First-principles data

## a shorted capacitor of wurtzite Al0.67Sc0.33N (0001) on Pt(111) and under Zr-ended ZrN(111), 8 cation planes thick, ordered alloy with zigzag chains of the rarer cation, fcc Pt and rock-salt ZrN strained to fit the film, abrupt single-domain model, polarized toward the top interface, at the interface that the polarization points away from
r²SCAN+rVV10 results
remark: not checked against measurements
density of atomic contacts across the interface between film-side N and electrode-side Pt: 10.9 per nm²
shortest contact distance between film N and electrode Pt atoms: 2.10 Å
average N(film)–Pt(electrode) contact distance: 2.14 Å
density of atomic contacts across the interface between film-side Sc and electrode-side Pt: 14.5 per nm²
shortest contact distance between film Sc and electrode Pt atoms: 2.64 Å
average Sc(film)–Pt(electrode) contact distance: 3.29 Å

## the gas-phase protolysis TaH2Cp2(OH) + H2O → TaHCp2(OH)2 + H2
transition-state theory with Eckart tunneling on PW6B95-D3(BJ)//ωB97X-D3(BJ) results
remark: the same calculation in ωB97M-V missed its lab check on rates; part of the path wasn't followed, so the barrier may be higher
common logarithm of the high-pressure limiting rate coefficient in cm³ molecule⁻¹ s⁻¹ at 100 °C: -27.5
common logarithm of the high-pressure limiting rate coefficient in cm³ molecule⁻¹ s⁻¹ at 200 °C: -24.6
common logarithm of the high-pressure limiting rate coefficient in cm³ molecule⁻¹ s⁻¹ at 300 °C: -22.6
common logarithm of the high-pressure limiting rate coefficient in cm³ molecule⁻¹ s⁻¹ at 400 °C: -21.2

## NiSi2 in Fm-3m, Ca on Ni's site
optB86b-vdW on r²SCAN geometries results
remark: not checked against measurements
heat of solution of calcium (references: bulk Ca and bulk Ni): 5.02 eV

## a-InGaZnO (In:Ga:Zn = 3:2:1), O atom (bonded to 3 In and 1 Zn; 3.39 Å from the defect) at an O vacancy holding one H (charge +1; as H on metal; the missing O was bonded to 4 In; nearest metals In at 2.0 Å, In at 2.2 Å, In at 2.2 Å, In at 2.3 Å and Ga at 3.3 Å)
r²SCAN results
remark: not checked against measurements; a learned potential made the glass; without the cell's charged background, about 0.2 eV higher per unit of positive charge; with the core hole its sign may differ
initial-state O 1s core-level binding energy shift relative to the O average in the defect-free film: 0.36 eV
initial-state ΔBE(O 1s) vs. the same atom without the defect: 0.10 eV

## a-InGaZnO (In:Ga:Zn = 1:2:1), O atom (bonded to 2 Ga and 1 Zn; 3.32 Å from the defect) at interstitial H (charge +1; as a hydroxyl; nearest metals Ga at 2.5 Å, Zn at 2.5 Å, Zn at 2.6 Å, In at 2.8 Å and Ga at 3.0 Å)
LAK on r²SCAN geometries results
remark: such values missed their lab check; a learned potential made the glass
¹⁷O quadrupolar coupling constant C_Q: 4.39 MHz

## monoclinic gallia, Mg_{Ga}-Fe_{Ga} associate, in its lowest form at each charge
HSE results
remark: the supercell may bias an open shell's anisotropy; not checked against measurements
change in defect formation energy at -1.5% volumetric strain under hydrostatic deformation, charge state 0: 28 meV
change in defect formation energy at +1.5% volumetric strain under hydrostatic deformation, charge state 0: -33 meV
formation energy at -2% (001) biaxial strain relative to the unstrained crystal, q = 0: 49 meV
formation energy at +2% (001) biaxial strain relative to the unstrained crystal, q = 0: -100 meV
change in defect formation energy at -1% strain under uniaxial stress along [100], charge state 0: 41 meV
change in defect formation energy at +1% strain under uniaxial stress along [100], charge state 0: -46 meV

## hafnium metal in P63/mmc, chromium diffusing by the vacancy mechanism, on Hf's site, paired with a vacancy of Hf
r²SCAN results
remark: this method missed its lab check on differences between solutes
Ea for diffusion, equilibrium cv: 3.34 eV
extrinsic diffusion activation energy (fixed vacancy concentration): 0.82 eV

## wurtzite GaN co-doped with Mg (8.33% of cation sites) and Ti (8.33% of cation sites), (0001) film at +2% biaxial strain, one quasi-random Ga40Mg4Ti4N48 cell, uniform polarization reversal through the layered hexagonal structure
r²SCAN results
remark: the same calculation in r2SCAN+rVV10 missed its lab check; real films switch at far lower fields
intrinsic Ec from the steepest slope of the path (forward): 28.8 MV/cm
intrinsic Ec from the steepest slope of the path (backward): 27.8 MV/cm

## amorphous In-Zn oxide (In:Zn = 5:1), In atom (neighbours O at 2.15, 2.15, 2.18, 2.18 and 2.39 Å; H at 1.96 Å; nearest metal Zn at 2.87 Å; 1.96 Å from the defect) at an O vacancy holding one H (charge 0; as H on metal; the missing O was bonded to 4 In; nearest metals In at 1.8 Å, In at 2.4 Å, In at 2.7 Å, In at 2.7 Å and Zn at 3.4 Å)
r²SCAN results
remark: a learned potential made the glass; it may ionize in a larger cell; this form is never the stable one in HSE06
local s spin magnetization inside the PAW sphere: 0.002 electrons
p component of the local spin magnetization in the PAW sphere: 0.004 electrons
d spin density integrated over the atom's PAW sphere: 0.003 electrons

## substitutional Ir at a top-layer Si site of the Si-terminated IrSi(011) surface, axes b < a < c
BEEF-vdW on rescaled rev-vdW-DF2 geometries results
remark: the same calculation in rev-vdW-DF2 missed its lab check on pure metals; reference state: a whole plane shifted sideways, so it may depend on the slab's size
seg. energy (ref. like site at depth 4.5 Å, negative favors this site): -0.76 eV

## Si vacancy with added 2 H near the interface of SiO2 on the polar faces of 4H-SiC, 0.7 Å into the 4H-SiC from interface 1, the Si face, (0001), of 4H-SiC against SiO2
TASK results
remark: one site in one model; a metastable level in HSE06; the passivant doesn't stay bonded at the defect; the defect moves or rebonds away from this site; includes a wider rearrangement of the stack; its depth differs with its charge; the same calculation in HSE06 missed its lab check
ε(+3/+2) − E_VBM, 4H-SiC: 0.70 eV

## MgAl2O4 spinel in Fd-3m, K on Mg's site
HSE results
dNN(K–O) at q = 0: 2.13 Å
displacement of K from the lattice site in charge state 0: 0.16 Å
dNN(K–O) at q = -1: 2.19 Å
displacement of K from the lattice site in charge state -1: 0.02 Å

## NiAl3 in Pnma, V_{Al}-N_{i} associate, vacancy on the 4c Al site
r²SCAN + defect scattering theory results
remark: not checked against measurements; a host atom left its site as it relaxed
Tr(Δρ0)/(3c) (c → 0): 47.3 μΩ cm per at.%
Δρ0,a/c in the dilute limit: 51.3 μΩ cm per at.%
dρ_0,b/dc (c → 0): 35.7 μΩ cm per at.%
c-axis residual resistivity per atomic percent in the dilute limit: 54.8 μΩ cm per at.%

## Al4Sb3As in P-43m, point defect Pt_{i}, an ordered alloy
r²SCAN+rVV10 with HSE06 band edges results
remark: a lower state may be missing; unreliable, as a larger cell changes the relaxation energy greatly
lattice reorganization energy λ (e⁻ capture, initial q = +1): 0.18 eV
mean energy of the phonons coupled to electron capture by a center of charge +1: 27 meV

## hexagonal lanthanum(III) oxide, point defect Zn_{La}, charge -2, spin 1/2, about Cs symmetry, nucleus: La with 7 O at 2.38 to 2.74 Å, 5.51 Å from the atom with the most spin, mean of 2 alike
DD-PBE0 on HSE06 geometries results
remark: this charge is never the stable one
net spin within the atom's Voronoi cell: 0.004 electrons

## amorphous In-Ga-Zn oxide (In:Ga:Zn = 2:3:1), O atom (bonded to 2 In and 1 Ga; 2.21 Å from the defect) at an O vacancy (charge +2; the missing O was bonded to 1 In and 2 Ga; nearest metals Ga at 2.3 Å, Ga at 2.4 Å, In at 2.6 Å, Zn at 2.8 Å and Ga at 3.1 Å)
LAK on r²SCAN geometries results
remark: such values missed their lab check; a learned potential made the glass; includes a lasting rearrangement of the glass
¹⁷O quadrupolar coupling constant C_Q: 4.24 MHz

## the gas-phase protolysis Pt(CH3)(cod)I + HI → Pt(cod)I2 + CH4, cod: 1,5-cyclooctadiene
r²SCAN-D4//ωB97X-D3(BJ) results
remark: the same calculation in ωB97M-V missed its lab check on transition metals' reaction enthalpies
reaction enthalpy ΔHr (298 K): -123.4 kJ/mol

## product complex (PC) for the ligand exchange MoHCl4(g) + AlH3(g) → MoH2Cl3(g) + AlH2Cl(g), doublet
r²SCAN-D4//ωB97X-D3(BJ) (ωB97X-V for some structures) results
remark: not checked against measurements
relative enthalpy ΔH at 298 K (isolated reactants taken as zero): -231.5 kJ/mol

## Si(001)-(2×1) surface terminated with hydrogen except at the reaction site, band of the symmetric Ge-H stretch of GeH2 bonded to two Ge (one mode per cell) at the reacting site after the step Ge2H6(g) → Ge2H5* + H* (at the two atoms of one dimer (bare Ge and bare Ge)), 2.4 nm² cell
rev-vdW-DF2 results
remark: not checked against measurements; the product may have lower forms
per-cell infrared absorption intensity for light polarized normal to the surface: 19 km/mol

## a bilayer of SnSSe (S-Sn-Se from the bottom) on HfSe2 in AbC CbA stacking, sites lettered from the bottom, anions in capitals, strained to a common lattice
optB86b-vdW results
remark: not checked against measurements; rough, as the gap is nearly or fully closed
electrostatic potential difference (vacuum above minus vacuum below): 336.2 mV

## gas-phase [Ni(tmeda)Cl2] + Cl ⟶ [Ni(CH3N(CH2)CH2CH2N(CH3)CH3)Cl2] + HCl, tmeda: tetramethylethylenediamine
r²SCAN-D4//ωB97X-D3(BJ) results
remark: the same calculation in ωB97M-V missed its lab check on activation energies; spin-contaminated; part of the path wasn't followed, so the barrier may be higher; a lower saddle may exist
ΔH‡ (298 K, doublet path, vs. separated reactants): 12.4 kJ/mol

## Si2H6 adsorbed on Si-terminated TaSi2(10-12) precovered with 3.9 N(CH3)2 per nm², 1.53 nm² cell
rev-vdW-DF2 results
remark: an adsorbed state may be short-lived
d_max(Si-H) within the adsorbate: 1.50 Å
adsorbate Si–Si bond length: 2.35 Å

## Al2O3 on Ge(001), Ge atom (bonded to 1 N at 1.92 Å and 3 Ge at 2.44 to 2.54 Å; bonded to the added N; 1.9 Å into the Ge from the interface) at a Ge dangling bond (backed by three Ge) with N in place of the Ge (charge -1; spin moment 1 μB; 1.1 Å into the Ge from the interface) in a stack
HSE06 ΔSCF results
remark: atoms' shifts narrowly missed their lab check; one small model of the interface; the mean of any spin-split line
ΔEB(Ge 2p) referenced to the mean EB inside the Ge without the defect: -0.23 eV

## zinc-blende gallium(III) arsenide in F-43m, V_{Ga}-S_{As} associate, charge -1, spin 1/2, about Cs symmetry, nucleus: Ga with 4 As at 2.44 to 2.47 Å, 2.44 Å from the atom with the most spin, mean of 2 alike
HSE results
net spin within the atom's Voronoi cell: 0.007 electrons
integrated s spin density inside the atomic PAW sphere: -0.002 electrons
integrated p spin density inside the atomic PAW sphere: 0.001 electrons
d-projected spin magnetization within the atom's PAW sphere: 0.005 electrons